Computed values

According to PET-MAD-S 1.6 (machine-learned potential), Be2SnGeP2As2 (space group C2) has a bulk modulus of 72 GPa.
At the r²SCAN level, NiAuTe (space group F-43m) shows a N(E) within ~0.2 eV of EF of 0.500 states/eV per atom and a Fermi-surface average of vF of 6.378 10⁵ m/s.
At the HSE level, TiNb (space group Fd-3m) shows a cell volume per atom of 17.5 Å³/atom.
According to GGA-PBEsol, TaRuAs (space group F-43m) has a formation energy per atom of -0.42 eV/atom.
At the HLE16 level, MoW2N6 (space group C222) (at 0.5 GPa) shows a calculated band gap Eg of 0.41 eV.
At the r²SCAN level, PdPt2As2 (space group R-3m) (on the lattice of PdPt2Sb2) shows a calculated band gap Eg of 0.00 eV.
At the DFT-LDA level, ZrPtSSe3 (space group Pm) shows a calculated minimum direct band gap of 0.444 eV.
At the MACE-MPA-0 (machine-learned potential) level, RhPtNiAl3 (space group P3m1) shows a Hill-averaged shear modulus GH of 32.41 GPa, a Young's modulus E in the Hill approximation of 91.82 GPa, an elastic stiffness c11 of 276.9 GPa, an elastic stiffness c12 of 150.1 GPa, an elastic stiffness c13 of 124.7 GPa and an elastic stiffness c33 of 297.3 GPa.
At the PET-OMAD-S (machine-learned potential) level, Na2Pb2S3 (space group C2/m) (+0.75% [001] uniaxial strain) shows a cell volume per atom of 28.4 Å³/atom.
At the PET-MAD-S 1.6 (machine-learned potential) level, BaSrPF (space group P4/nmm) shows a Hill-averaged shear modulus GH of 8.43 GPa, a Young's modulus E in the Hill approximation of 23.47 GPa, an elastic stiffness c11 of 67.71 GPa, an elastic stiffness c12 of 9.13 GPa, an elastic stiffness c13 of 33.53 GPa and an elastic stiffness c33 of 40.50 GPa.
According to r²SCAN, zinc-blende Si0.5Ge0.5 (+2.25% strain along [110], no Poisson relaxation) has an energy relative to the unstrained structure of 5.734 meV atom⁻¹ and a uniaxial stress (tension positive) of 3.751 GPa.
According to HSE, Fr2K2BrCl3 (space group Pm) has a conduction-band effective mass of 0.39 m₀.